DFT results

| Crystal | Symmetry | System | experiment | Method | Remark | Result |
|---|---|---|---|---|---|---|
| AgFe2GaTe4 | C2 | - | - | PET-OMat-S (machine-learned potential) | - | relative energy E_rel (reference: I-42m ordering) 3.440 meV atom⁻¹ |
| cubic Pd3Si | Pm-3m, No. 221 | - | - | HSE06 | - | C44 84.72 GPa; ν (Hill average) 0.339; aggregate compressional wave velocity V_P 5.302 km s⁻¹; aggregate shear-wave velocity V_S 2.615 km s⁻¹; Debye temperature derived from elastic moduli 361.9 K |
| orthorhombic YF3 | Pmmn, No. 59 | - | - | HSE06 | - | computed E_g^dir 9.257 eV |
| RuCo4NiTi2 | R-3m | - | - | PBEsol | - | computed bandgap 0.00 eV |
| ZnZrO3 | I4/mcm | - | - | BLYP | - | formation energy per atom -2.44 eV/atom |
| tetragonal CuTlSeS | P-4, No. 81 | - | - | PET-MAD-S 1.6 (machine-learned potential) | - | C44 32.13 GPa; ν (Hill average) 0.349; aggregate compressional wave velocity V_P 3.680 km s⁻¹; aggregate shear-wave velocity V_S 1.773 km s⁻¹; Debye temperature derived from elastic moduli 206.2 K |
| tetragonal Cu2GeP2 | I-42d, No. 122 | at the lattice parameters of Cu2SiP2 | - | PBEsol | - | DOS near E_F (about ±0.2 eV) 0.043 states/eV per atom |
| zinc-blende MoN | - | - | - | MS1 | - | DOS near E_F (about ±0.2 eV) 1.079 states/eV per atom; ⟨v_F⟩ 3.658 10⁵ m/s; E − E(P63/mmc) 409.8 meV atom⁻¹ |
| monoclinic SrLaAgSe3 | C2/m, No. 12 | biaxially strained by +0.75% in the (010) plane | - | PBEsol+D3(BJ) | - | computed bandgap 0.91 eV |
| orthorhombic MoTi3NiSi7 | Pmm2, No. 25 | - | - | PBEsol | - | computed bandgap 0.00 eV |
| tetragonal CdPt4PdSb | P4/mmm, No. 123 | - | - | SCAN | doubtful: it includes the strain energy of another functional's geometry | formation energy per atom -0.34 eV/atom |
| Au8Ag3 | C2/m | +3% biaxial strain in the (001) plane | - | OFR2 | - | computed bandgap 0.00 eV |
| rhombohedral Pb3Sn2SSe4 | R3m, No. 160 | ε_biax = -4.5% in the (0001) plane, all other strains zero | - | r2SCAN | - | mean distance to the closest neighbouring atom 2.924 Å; shortest Se nearest-neighbour distance 2.916 Å; maximum distance from Se to its first-shell neighbors 3.000 Å |
| brannerite UTi2O6 | - | - | - | OFR2 | doubtful | DOS near E_F (about ±0.2 eV) 0.403 states/eV per atom; spin polarisation near the Fermi level 91.81 % |
| rhombohedral ZnHfO3 | R3c, No. 161 | - | - | PET-OMat-S (machine-learned potential) | - | B_0 157 GPa |
| rhombohedral V2Mn3CoSi2 | R3m, No. 160 | - | - | HSE06 | doubtful | computed E_g^dir 1.017 eV |
| monoclinic K2BiSbO4 | C2, No. 5 | - | - | PBEsol | - | static dielectric constant κ 12.0 |
| Cu3AsS4 | I-42m | at 3 GPa | Cu3AsS4 (enargite, Pmn21) at ambient pressure: refractive index 3.14 (greatest principal value) | PBEsol | - | reflectance at 589 nm 32.14 %; refractive index at 589 nm 3.348; extinction coefficient k at 589 nm 0.911; refractive index at 193 nm 2.465; extinction coefficient k at 193 nm 1.546 |
| monoclinic Cs2KRbSe6 | Cm, No. 8 | - | - | PBEsol | - | formation energy per atom -0.81 eV/atom |
| orthorhombic SrPdS2O | Cmcm, No. 63 | - | - | PBEsol | - | lowest zone-center optical phonon frequency (negative if imaginary) -97.09 cm⁻¹ |
| tetragonal TaV2W2Si10 | I4/mmm, No. 139 | - | - | r2SCAN | - | formation energy per atom -0.35 eV/atom |
| tetragonal Cu4ZrS4 | I-42m, No. 121 | - | - | r2SCAN | - | energy at which optical absorption first reaches 10 per micrometre 2.426 eV; reflectance at 589 nm 32.22 %; refractive index at 589 nm 3.623; extinction coefficient k at 589 nm 0.103; refractive index at 193 nm 2.537; extinction coefficient k at 193 nm 1.321 |
| FeRhPdMn | I-4m2 | - | - | PBEsol | - | lattice constant a 3.865 Å; c lattice constant 7.060 Å; density ρ 10.08 g/cm^3; mean distance to the closest neighbouring atom 2.617 Å; shortest Pd nearest-neighbour distance 2.617 Å; maximum distance from Pd to its first-shell neighbors 2.733 Å |
| W2Zr3N5 | P-6m2 | - | - | PET-OMat-S (machine-learned potential) | - | G_H 169.3 GPa; modulus of elasticity (Hill average) 420.3 GPa; C11 505.3 GPa; C12 129.6 GPa; C13 154.9 GPa; C33 553.4 GPa |
| monoclinic AgMnInTe3 | Cm, No. 8 | parallel magnetic moments | - | PBEsol | - | magnetic moment 0.82 μ_B/atom |
| orthorhombic Rb2MgIBr3 | Immm, No. 71 | at 4.5 GPa | - | HSE06 | - | computed bandgap 4.74 eV |
| monoclinic In3PAs2 | Pm, No. 6 | Pm site ordering, fraction of unlike pairs = 44% | - | PET-OMat-S (machine-learned potential) | - | G_H 27.52 GPa; modulus of elasticity (Hill average) 69.99 GPa; ν (Hill average) 0.271; H_V (empirical estimate) 4.156 GPa; aggregate compressional wave velocity V_P 4.151 km s⁻¹; aggregate shear-wave velocity V_S 2.325 km s⁻¹ |
| C22H12S2 | P21 | at 2 GPa | - | SCC-DFTB+LJ (tight binding) | doubtful | conduction-band effective mass 7.41 m₀ |
| rock-salt KBr | Fm-3m, No. 225 | [111] axis strained by +3%, remaining dimensions unchanged | - | PBEsol | - | mean distance to the closest neighbouring atom 3.311 Å; shortest Br nearest-neighbour distance 3.311 Å; maximum distance from Br to its first-shell neighbors 3.311 Å |
| Fe6NiGe | P4/mmm | - | - | PBEsol | - | density ρ 8.542 g/cm^3; mean distance to the closest neighbouring atom 2.456 Å; lattice constant a 3.780 Å; mean bond length between the Ni site and its 8 nearest neighbours 2.444 Å |
| tetragonal Zr4TaC5 | I4/m, No. 87 | - | - | revTPSS | - | DOS near E_F (about ±0.2 eV) 0.203 states/eV per atom |
| monoclinic Ti2Re2S7Te | Pm, No. 6 | at the lattice parameters of W2Re2S7Te | - | r2SCAN+rVV10 | - | DOS near E_F (about ±0.4 eV) 0.314 states/eV per atom |